Computed values

1. FeVO4 (iron vanadate) (space group No. 9): HSE06 hybrid DFT HSE06 mean altermagnetic band splitting 0.103 eV
2. Ag2TaXeF11 (space group No. 8): a study of an altermagnet's splitting in HSE06 (with r²SCAN+rVV10's k-mesh correction) (remark: from a coarse k-mesh) HSE06 mean altermagnetic band splitting 0.008 eV
3. LiNbO3-type lead nickelate: HSE06 hybrid DFT HSE06 mean altermagnetic band splitting 0.036 eV
4. Sr2ON2 (space group No. 141): HSE06 hybrid DFT HSE06 mean altermagnetic band splitting 0.093 eV
5. LaCrS3 (space group No. 62): a test of r²SCAN's magnetic order (no splitting calculated) HSE06 mean altermagnetic band splitting 0.000 eV
6. orthorhombic lanthanum vanadite: HSE06 hybrid DFT HSE06 mean altermagnetic band splitting 0.010 eV
7. CoSnO3 (cobalt metastannate) (space group No. 161): HSE06 hybrid DFT HSE06 mean altermagnetic band splitting 0.023 eV
8. Ni2PdF6 (space group No. 136): HSE06 hybrid DFT HSE06 mean altermagnetic band splitting 0.033 eV
9. VTcO4 (space group No. 109): a test of r²SCAN's magnetic order (no splitting calculated) (remark: not an altermagnet) HSE06 mean altermagnetic band splitting 0.000 eV
10. double perovskite La2CoIrO6: a test of r²SCAN+U's magnetic order (no splitting calculated) (remark: not an altermagnet) HSE06 mean altermagnetic band splitting 0.000 eV
11. Fe5V4O15 (space group No. 15): HSE06 hybrid DFT HSE06 mean altermagnetic band splitting 0.122 eV
12. AuCrS2 (space group No. 194): a study of an altermagnet's splitting in HSE06 (with r²SCAN's k-mesh correction) (remark: from a coarse k-mesh) HSE06 mean altermagnetic band splitting 0.026 eV
13. Cu3ZnBeO5 (space group No. 53): a test of r²SCAN+U's magnetic order (no splitting calculated) (remark: not an altermagnet) HSE06 mean altermagnetic band splitting 0.000 eV
14. Ba2Co2O5 (space group P21): HSE06 hybrid DFT HSE06 mean altermagnetic band splitting 0.020 eV
15. Cu2ZnO3 (space group F222): a test of r²SCAN+U's magnetic order (no splitting calculated) (remark: not an altermagnet) HSE06 mean altermagnetic band splitting 0.000 eV
16. CuAl2O4 (copper aluminate) (space group No. 132): a test of r²SCAN+U's magnetic order (no splitting calculated) (remark: not an altermagnet, but too close in energy to one to be ranked) HSE06 mean altermagnetic band splitting 0.000 eV
17. Ti2TcO6 (space group No. 14): HSE06 hybrid DFT HSE06 mean altermagnetic band splitting 0.060 eV
18. CaMnO3 (space group Pnma): a study of an altermagnet's splitting in HSE06 (with r²SCAN+U's k-mesh correction) (remark: from a coarse k-mesh) HSE06 mean altermagnetic band splitting 0.023 eV
19. Y8MnFe3Sc3AlO24 (space group Cc): HSE06 hybrid DFT HSE06 mean altermagnetic band splitting 0.132 eV
20. FeF3 (space group P6322): a study of an altermagnet's splitting in HSE06 (with r²SCAN+U's k-mesh correction) (remark: from a coarse k-mesh) HSE06 mean altermagnetic band splitting 0.059 eV
21. GaV2O4 (space group No. 109): HSE06 hybrid DFT HSE06 mean altermagnetic band splitting 0.083 eV
22. Ni6FeO7 (space group No. 15): HSE06 hybrid DFT HSE06 mean altermagnetic band splitting 0.344 eV
23. InVI3 (space group No. 62): a test of r²SCAN+U+rVV10's magnetic order (no splitting calculated) (remark: not an altermagnet) HSE06 mean altermagnetic band splitting 0.000 eV
24. Li10Ni7Co3O20 (space group No. 12): a test of r²SCAN+U's magnetic order (no splitting calculated) (remark: not an altermagnet) HSE06 mean altermagnetic band splitting 0.000 eV
25. AlV2O4 (space group No. 12): a test of r²SCAN+U's magnetic order (no splitting calculated) (remark: not an altermagnet) HSE06 mean altermagnetic band splitting 0.000 eV
26. zinc-blende manganese selenide: a test of r²SCAN's magnetic order (no splitting calculated) (remark: not an altermagnet) HSE06 mean altermagnetic band splitting 0.000 eV
27. CoSbO4 (space group No. 109): HSE06 hybrid DFT HSE06 mean altermagnetic band splitting 0.096 eV
28. Y2Mn2O3Se2 (space group No. 139): HSE06 hybrid DFT HSE06 mean altermagnetic band splitting 0.655 eV
29. BiRu2O6 (space group P-31m): a test of r²SCAN's magnetic order (no splitting calculated) (remark: not an altermagnet) HSE06 mean altermagnetic band splitting 0.000 eV
30. Cm2Zr2O7 (space group No. 227): HSE06 hybrid DFT HSE06 mean altermagnetic band splitting 0.073 eV
31. Cr3O4 (space group I41/amd): HSE06 hybrid DFT HSE06 mean altermagnetic band splitting 0.032 eV
32. NiCo3F12 (space group C2/c): a study of an altermagnet's splitting in HSE06 (with r²SCAN+U's k-mesh correction) (remark: from a coarse k-mesh) HSE06 mean altermagnetic band splitting 0.023 eV